Simulation summary

compound; symmetry; theory; remark; result
MgZn4InGaO8; R3m, #160; DFT (r2SCAN); or more; highest hole effective mass in any crystal direction 50 m_0
Zn4Ga2As3I5; Pmm2; DFT (r2SCAN); or more; highest hole effective mass in any crystal direction 50 m_0
Pb3Hf2O9F2; C2/c, #15; r²SCAN+rVV10; or more; highest hole effective mass in any crystal direction 50 m_0
CdZnInOF5; Pca21, #29; r²SCAN+rVV10; or more; highest hole effective mass in any crystal direction 50 m_0
Sr3PbO4; I-43m, #217; DFT (r2SCAN); -; "highest hole effective mass in any crystal direction 0.30 m_0; vertical energy spacing from the valence band edge to the next band below 1.62 eV; smallest energy separation to the next band among states near the valence band maximum 1.47 eV; energy separation between the VBM and the opposite-spin valence band edge 0.00 eV"